First-principles data

Crystal	Space group	System	Functional	Result	experiment
SrAu2ZnSn	I-4m2	-	r2SCAN+rVV10	DOS within ~0.4 eV of E_F 0.427 states/eV per atom	-
calcium titanate-type MgAl₂O₄	-	Ti(Al) defect, substituted fraction x = 1/12	DFT (PBEsol)	net spin magnetic moment per cell 1 μ_B; largest atomic spin magnetic moment 0.662 μ_B	-
NbI₅	P2₁/c	Se(I) defect (site 2 of 5), substituted fraction x = 1/20	SOGGA	calculated max. energy gap near E_F 0.418 eV; calculated gap between the highest occupied and lowest unoccupied levels 0.000 eV	undoped NbI5 (phase not stated): band gap 1.0 eV
HfPTe	Immm	(100) surface, 10.8 Å film	hybrid DFT (HSE06)	calculated bandgap 0.30 eV	-
Ga₂NP(010) slab	Cm	7.0 Å thick	hybrid DFT (HSE06)	electron affinity 3.83 eV	-
SnPtO₄(110) slab	I4₁md	4.6 Å thick	hybrid DFT (HSE06)	average nearest-neighbour interatomic distance 1.958 Å; vertical distance between the film's topmost and bottommost nuclei 4.295 Å; shortest interatomic distance 1.939 Å	-
TaMoCo₅Pt	Amm2	-	SevenNet-l3i5 (machine-learned potential)	Hill shear modulus 55.14 GPa; VRH Young's modulus 154.2 GPa; Poisson's ratio (Voigt–Reuss–Hill average) 0.398	-
Ni3In2Se2	R-3m	S substituting for Se, 1 in 8	DFT (r2SCAN)	lattice constant a 5.415 Å; c 14.07 Å; mean dopant-site bond length (CN = 3) 2.142 Å; change in average atomic volume -0.755 %	-